Calculated properties

LuSc2InGaN5 (Imm2) was studied in SevenNet-0+D3(BJ) (machine-learned potential), where its G_H equals 96.11 GPa, its VRH Young's modulus equals 246.8 GPa, its highest Gamma-point phonon wavenumber of the calculated cell equals 590.4 1/cm, its Poisson's ratio from the Hill-averaged bulk and shear moduli equals 0.284, its polycrystalline longitudinal sound velocity equals 6.540 km/s and its transverse wave speed c_T in a polycrystalline solid equals 3.591 km/s.